Calculated properties

r²SCAN ΔSCF on r²SCAN+rVV10 geometries run on bare (0001) surface of α-Al₂O₃, surface Al atom (bonded to 3 O, and to O of the adsorbate; 0.4 Å above the adsorbate-free surface's top heavy atom) beside reacted CF3COOH (split into C2F3O2 (on Al) and H (on O)), 0.73 nm⁻² coverage (remark: its lab check passed, but had no case like this; other products may be lower) finished: Al 2p3/2 binding energy shift relative to the substrate peak = -0.17 eV, initial-state Al 2p3/2 chemical shift referenced to the substrate signal = -0.62 eV, final-state contribution to the Al 2p3/2 core-level shift relative to the substrate peak = 0.45 eV
r²SCAN ΔSCF on r²SCAN+rVV10 geometries run on pristine MgO(100), Al atom (bonded to 2 C and Cl, and to O of the surface) of intact adsorbed AlMe2Cl, 0.71 nm⁻² coverage (remark: not checked against measurements) finished: Al 2p3/2 CLS (reference: Al bonded to 2 C and Cl in AlMe2Cl gas) = -2.84 eV, initial-state part of the Al 2p3/2 shift (relative to Al bonded to 2 C and Cl in gaseous AlMe2Cl) = -1.67 eV, final-state (screening) part of the Al 2p3/2 shift (relative to Al bonded to 2 C and Cl in gaseous AlMe2Cl) = -1.17 eV